| Compound | System | Method | Remark | Result |
|---|---|---|---|---|
| Pca2_1 HfO2 (110) slab in vacuum (8 cation layers) | c as the polar axis, uptake of 5 H2O per surface in a 36 Å² cell | r2SCAN+rVV10 | not checked against measurements; some molecules are loosely bound and turn easily; sensitive to the arrangement of H | relative change in interlayer spacing from the bulk value for cation layers 1 and 2 (layer 1 at the face with the higher vacuum level) 0.8 %; relative change in interlayer spacing from the bulk value for cation layers 2 and 3 (layer 1 at the face with the higher vacuum level) -0.9 %; relative change in interlayer spacing from the bulk value for cation layers 3 and 4 (layer 1 at the face with the higher vacuum level) 1.3 %; relative change in interlayer spacing from the bulk value for cation layers 4 and 5 (layer 1 at the face with the higher vacuum level) -0.7 %; relative change in interlayer spacing from the bulk value for cation layers 5 and 6 (layer 1 at the face with the higher vacuum level) 1.3 %; relative change in interlayer spacing from the bulk value for cation layers 6 and 7 (layer 1 at the face with the higher vacuum level) -1.0 % |
| Pca2_1 ZrO2 (111) slab in vacuum (5 cation layers) | polar c axis, 1 O replaced with Cl (2 Cl per O) on each face of a 46 Å² surface cell | r2SCAN+rVV10 | not checked against measurements; it may have no barrier to the lower form; only metastable | bulk-referenced out-of-plane strain between cation planes 1 and 2 (labeled from the face with positive bound polarization charge) 1.0 %; bulk-referenced out-of-plane strain between cation planes 2 and 3 (labeled from the face with positive bound polarization charge) 1.1 %; bulk-referenced out-of-plane strain between cation planes 3 and 4 (labeled from the face with positive bound polarization charge) 1.2 %; bulk-referenced out-of-plane strain between cation planes 4 and 5 (labeled from the face with positive bound polarization charge) 0.9 % |